| Formula | Space group | System | Method | Remark | Surface energy [J/m²] |
|---|---|---|---|---|---|
| GeSi₂N₄(010) | No. 11 | thickness t = 4.4 Å | PET-OMat-S (machine-learned potential) | - | 2.5 |
| TaTe₄(100) | No. 124 | thickness t = 6.6 Å | PET-MAD-S 1.6 (machine-learned potential) | - | 0.1 |
| strontianite (SrCO₃) | No. 62 | (001)-oriented surface, thickness t = 17.0 Å | MACE-MPA-0 (machine-learned potential) | - | 0.7 |
| Mg₃P₂(111) | No. 224 | thickness t = 10.4 Å | DFT (PBE) | - | 0.4 |
| high-temperature clinoenstatite (MgSiO₃) | - | (001)-oriented surface, thickness t = 5.0 Å | PET-OMat-S (machine-learned potential) | - | 1.0 |
| MnP-type CrP | Pnma | (001) surface, 8.8 Å film | DFT-LDA | doubtful: it includes the strain energy of another functional's geometry | 2.9 |
| beta-brass (CuZn) | Pm-3m | (110) surface, 8.2 Å film | PBE+D3 | doubtful: it includes the strain energy of another functional's geometry | 1.7 |
| HfSiO₄(100) | No. 31 | thickness t = 8.9 Å | MACE-MPA-0+D3(BJ) (machine-learned potential) | - | 1.3 |